First-principles data

PET-OMat-S+D3(BJ) (machine-learned potential) run on W2MoS6 (space group Cm), sheet, 2 layers finished: cleavage energy = 0.52 J m-2
PBE+D3(BJ) run on monoclinic InSe, 2D form, 1 monolayer finished: cleavage energy = 0.46 J m-2
LDA run on ScSbSTe₂ (space group R3m), 2D form, 2-layer finished: cleavage energy = 0.71 J m-2
optB88-vdW run on AlSb (space group R-3m), sheet, 2 layers finished: cleavage energy = 0.41 J m-2